Simulation summary

| Compound | Space group | System | Method | Result |
|---|---|---|---|---|
| BaCdOTe | P6_3mc, No. 186 | - | full matrix elements in PBEsol, on HSE06's bands | μn computed using full matrix elements 190 cm2/V·s; hole mobility calculated with full matrix elements 40 cm2/V·s |
| 1T-GeS2 | P-3m1 | - | full matrix elements in PBEsol, on HSE06's bands | μn computed using full matrix elements 79 cm2/V·s |
| orthorhombic praseodymium scandate | - | - | full matrix elements in PBEsol, on HSE06's bands | μn computed using full matrix elements 9 cm2/V·s |
| arsenopyrite-type RuSbS | - | - | full matrix elements in PBEsol, on HSE06's bands | μn computed using full matrix elements 19 cm2/V·s; hole mobility calculated with full matrix elements 170 cm2/V·s |
| Rb6AlSb3 | P2_1/m, No. 11 | - | full matrix elements in PBEsol, on HSE06's bands | μn computed using full matrix elements 180 cm2/V·s |
| ordered Mg0.5Cd0.5Se | Pna2_1, No. 33 | carriers: electrons | full matrix elements in PBEsol, on HSE06's bands | μn computed using full matrix elements 340 cm2/V·s |
| CsSmO2 | P6_3/mmc, No. 194 | - | full matrix elements in PBEsol, on HSE06's bands | μn computed using full matrix elements 44 cm2/V·s |
| 1T-platinum(IV) sulfide | - | - | full matrix elements in PBEsol, on HSE06's bands | μn computed using full matrix elements 440 cm2/V·s |